First-principles data

## the aqueous equilibrium [Co(H2PO4)(H2O)5]⁺ + H2PO4⁻ ⇌ [Co(H2PO4)2(H2O)4] + H2O, ligand, in any protonation state: phosphate
r²SCAN-D4/SMD//B3LYP-D4 with no outer waters results
remark: the same calculation in ωB97M-V/SMD missed its lab check; the method's mean absolute error on like measurements is 8.8 log units
log10 of the complex formation constant at 25 °C: 8.2

## alpha-quartz SiO2 (P3221), (Al_Si–Cu_i) defect complex, charge -1, spin 1/2, about C2 symmetry, nucleus: Cu with 2 O at 2.07 Å and 1 Si at 2.30 Å, part of the defect and with the most spin
PBEsol on HSE06 geometries results
remark: this charge is never the stable one
local spin population from Voronoi analysis: 0.328 electrons

## interstitial F in amorphous In-Ga oxide (In:Ga = 1:5), at a site where it rests at charge -1 as a fluoride ion, with F bonded to Ga at 1.98 Å, Ga at 2.01 Å, Fermi level at the conduction band minimum, against ½F2
r2SCAN results
remark: a learned potential made the glass; not checked against measurements; one site in one model
energy required to form the defect in charge state -1: -3.29 eV

## freestanding HfO2 membrane with (101) faces and 8 cation layers, derived from the polar oIII polymorph (Pca2_1), polar c axis, 36 Å² surface cell with 1 H2O adsorbed per face and 1 H⁺ moved from the P+ face to the P− face
one-shot HSE06 on r²SCAN+rVV10 orbitals and geometries results
remark: not checked against measurements; sensitive to the arrangement of H; the k-mesh can miss a band edge
ionisation energy EI on the P+ side: 7.06 eV
ionisation energy I of the surface with negative bound charge: 7.32 eV
electron affinity (EA) on the face with positive polarisation charge: 1.27 eV
depth of the conduction band minimum below the vacuum level of the negative polar face: 1.53 eV
theoretical bandgap (counting any surface states): 5.80 eV

## Si–Si scission by H2O(l) at SiH2-Si in a Si(100) cluster model (edge site, H-terminated Si10 cage), pure water, 3 explicit water molecules added, direct reaction, no adduct formed
ωB97M-V/SMD//B3LYP-D4 results
remark: this method missed its lab check; rough, as its top isn't a saddle
gas-phase electronic component of the free-energy barrier at 25 °C: 154.5 kJ/mol
ΔΔG‡_solv (continuum model, 25 °C): -76.2 kJ/mol
zero-point energy contribution to the Gibbs free energy of activation at 25 °C: -0.3 kJ/mol
thermal enthalpy component of the free energy barrier at 25 °C: -0.3 kJ/mol
−TΔS‡ at 25 °C: 43.9 kJ/mol

## gas-phase dissociative electron attachment e⁻ + 1-C4F8 → CF2CFCF2 + CF3⁻, parent molecule: octafluoro-1-butene
B2GP-PLYP-D3(BJ)//ωB97X-D3(BJ) results
remark: not checked against measurements
thermochemical threshold at 0 K: 1.98 eV

## Ru(C2H5)Cp(CO)2 adsorbed on Ru(0001) precovered with 3.1 C2H5 per nm², cell cross-section 1.59 nm^2
rev-vdW-DF2 results
total net Bader charge summed over the adsorbate atoms: -1.05 e
ΔΦ (after minus before adsorption): -0.22 eV
upper end of the adsorbate's harmonic vibrational spectrum: 3169 cm⁻¹

## InGaZnO4 in a low-density amorphous state at 5.24 g/cm³, H atom (neighbours Ga at 1.57 Å (which has 3 O); nearest O at 2.76 and 2.80 Å) at an O vacancy holding one H (charge +1; as H on metal; the missing O was bonded to 2 Ga and 1 Zn; nearest metals Ga at 1.9 Å, Zn at 2.7 Å, Ga at 3.1 Å, Zn at 3.2 Å and Ga at 3.3 Å)
LAK on r²SCAN geometries results
remark: such values missed their lab check, which had only other elements; a learned potential made the glass
²H quadrupole coupling C_Q (eQV_zz/h): 0.078 MHz
ηQ: 0.04

## amorphous indium gallium zinc oxide with an atomic ratio of In:Ga:Zn = 2:1:3, Zn atom (bonded to 5 O; to 4 O without the defect; 2.40 Å from the defect) at interstitial H (charge -1; as a hydroxyl; nearest metals Zn at 2.3 Å, Zn at 2.4 Å, Zn at 2.5 Å, In at 2.5 Å and Zn at 2.7 Å)
LAK on r²SCAN geometries results
remark: such values missed their lab check; a learned potential made the glass; it may ionize in a larger cell; metals trap two of the electrons, and in HSE06 such forms are almost never as stable as charge +1; includes a lasting rearrangement of the glass; the sign means little, as η is near 1
C_Q (e²qQ/h) of ⁶⁷Zn: 16.9 MHz

## TaSiAs (P4/nmm), structure optimized with r2SCAN
HSE06 + Boltzmann transport with a constant relaxation time results
remark: the same calculation in r2SCAN missed its lab check on Hall coefficients for a constant mean free path; the mean Hall coefficient's sign depends on the scattering that is assumed
initial slope dρ_H/dB of the ordinary Hall resistivity for B ∥ a at 295 K (negative if electron-like): -3.49 ×10⁻¹⁰ m³/C
ordinary weak-field Hall coefficient at 295 K with the field along the c axis (negative for electron-like carriers): -4.38 ×10⁻¹⁰ m³/C
direction-averaged ordinary low-field Hall coefficient RH at 295 K (negative for electrons): -3.79 ×10⁻¹⁰ m³/C

## interstitial H in amorphous In-Ga-Zn oxide (In:Ga:Zn = 1:1:2), 162-atom sample no. 2
HSE06 + transition-state theory with r²SCAN prefactors results
remark: a learned potential made the glass; the activation energy is too high, to judge by measurements
base-10 logarithm of the defect diffusivity in cm²/s at 100 °C, Fermi energy at the conduction band edge, with trapping at charge -1: -16.5
base-10 logarithm of the defect diffusivity in cm²/s at 200 °C, Fermi energy at the conduction band edge, with trapping at charge -1: -13.6
base-10 logarithm of the defect diffusivity in cm²/s at 300 °C, Fermi energy at the conduction band edge, with trapping at charge -1: -11.7
base-10 logarithm of the defect diffusivity in cm²/s at 400 °C, Fermi energy at the conduction band edge, with trapping at charge -1: -10.4

## gas-phase reaction WF6 + H2O → WF5(OH) + HF
CCSD(T)//PBE0-D3(BJ) results
remark: not checked against measurements
enthalpy of reaction at 298 K: 15.2 kJ/mol

## Au (Fm-3m), Re_Au defect
PBEsol + defect scattering theory results
remark: it's magnetic in only some functionals; its electronic state is unsure
dilute-limit defect resistivity per at.%: 17.1 μΩ cm per at.%

## gaseous W(OH)3, name: trihydroxotungsten
ωB97M-V//ωB97X-D3(BJ) results
remark: not checked against measurements
vertical electron detachment energy of the anion: 1.02 eV

## atomic Cl adsorbed on Si-terminated tetragonal MoSi2(112) precovered with 3.2 Cl per nm², 1.24 nm² cell
r²SCAN+rVV10//rev-vdW-DF2 results
remark: the same calculation in rev-vdW-DF2 missed its lab check on clean surfaces
energy of adsorption (negative = exothermic): -3.53 eV
change in E_ads with respect to the pristine surface (positive = less strongly bound): 0.35 eV

## a single Cu adatom on Co(0001) under 3% of biaxial compression
RPBE results
minimum adatom–Co distance at the TS of the lowest-barrier hop: 2.37 angstrom
height h at the TS of the most favorable hop, above the top atom of the clean surface: 1.98 angstrom
Bader charge at the transition state of the lowest-barrier hop: 0.04 e
magnitude of the adatom's Hirshfeld magnetic moment (spin only) at the easiest hop's transition state: 0.07 μB

## amorphous SiBCN (hydrogen content 8 at.%, cell composition Si28B24N54C8H10), reaction Si-N + H2 → Si-H + H-N of one molecule with one Si-N bond, for one 1.74 Å Si–N linkage taken as typical, its attacked Si having 4 bonds to N and its outgoing N having 1 to B and 2 to Si, at 116° and 121° to the linkage
rev-vdW-DF2 on r²SCAN+rVV10 geometries results
remark: barely checked against measurements; the glass is a bond-switching model; other bonds change too; this glass's gap and easiest reactions may be those of defects; probably about 0.2 eV too low, to judge by coupled cluster on molecules; the attacked bond doesn't fully break
E(TS) − E(free molecule) − E(empty glass): 2.12 eV
reaction barrier measured from the molecule's most stable state beside the bond: 1.68 eV

## zincblende AlP, B_P defect, growth conditions chosen to minimise the dopant's formation energy, chemical potentials of -0.13 eV (B) and -1.49 eV (P) referenced to the elements
r²SCAN with HSE06 band edges results
remark: not checked against measurements
formation energy in the 0 charge state with the Fermi level at the valence band maximum: 3.04 eV
formation energy in the -1 charge state with the Fermi level at the valence band maximum: 3.81 eV
formation energy in the -2 charge state with the Fermi level at the valence band maximum: 5.28 eV
formation energy with the Fermi level at midgap: 2.67 eV

## MoOCl4(ads) → MoOCl3(ads) + Cl(ads) on Mo(110) at a NH precoverage of 5.3 nm⁻², cell cross-section 1.12 nm^2
harmonic transition-state theory on rev-vdW-DF2 results
remark: this method missed its lab check on clean surfaces' barriers; the layer rearranges into a higher form than its reference, and a lower one may exist; a pose with a barely broken bond is lower; an adsorbed state may be short-lived; it may split as it lands; no saddle, as the path falls straight to the products; may be too fast, as any rise to the separated fragments isn't counted
lg(k_fwd/s⁻¹) at 200 °C: 12.5
lg(k_fwd/s⁻¹) at 300 °C: 12.4
lg(k_fwd/s⁻¹) at 400 °C: 12.4

## amorphous indium gallium zinc oxide with an atomic ratio of In:Ga:Zn = 4:2:3, O atom (bonded to 2 In and 2 Zn; 3.14 Å from the defect) at an O vacancy holding one H (charge +1; as H on metal; the missing O was bonded to 3 In and 1 Zn; nearest metals In at 1.9 Å, Zn at 2.0 Å, In at 2.5 Å, In at 3.1 Å and Zn at 3.5 Å)
r2SCAN results
remark: such values missed their lab check; a learned potential made the glass
¹⁷O QCC (C_Q): 2.80 MHz
ηQ: 0.31

## wurtzite GaN (P63mc), As on N's site next to a vacancy of Ga, net spin 0 μB at charge -1 and 1 μB at charge -2
DD-r²SCAN results
remark: the same atoms are lower as another defect; a lower electronic state was found; one charge is never the lowest (negative U); such barriers missed their lab check, and real ones can be far lower
electron capture barrier Eb (classical, CCD, initial charge state q = -1): 0.08 eV
ΔEb for e⁻ capture (Marcus), initial charge state -1: 0.12 eV
ΔEb for h⁺ capture (Marcus), initial charge state -2: 1.58 eV

## bare Cu2O(111), Cl atom (bonded to Cu of the surface) of the adsorbed product of the step HfCl4 → HfCl3* + Cl*, coverage 0.81 per nm²
PBEsol ΔSCF on r²SCAN+rVV10 geometries results
remark: its lab check passed, but had no case like this; another termination may be more stable; the surface is metastable, as it has a lower form; the product may have lower forms; less sure, as electrons probably drifted into a level that the hole pulls down
Cl 2p3/2 XPS peak position on a binding-energy scale zeroed at the adsorbate-free surface's vacuum level and calibrated with one measured line: 202.57 eV

## the gas-phase dissociation Hacnac → CH3NHC(CH3)CHCO + CH3, parent molecule: 4-methylamino-3-penten-2-one
ωB97M-V//ωB97X-D3(BJ) results
remark: not checked against measurements
0 K bond dissociation energy: 3.68 eV

## electron-impact fragmentation of TeO2F2 gas into a rearranged TeO2F⁺ cation and the atomic anion F⁻
CCSD(T)//ωB97X-D3(BJ) results
remark: not checked against measurements
thermochemical threshold at 0 K: 10.25 eV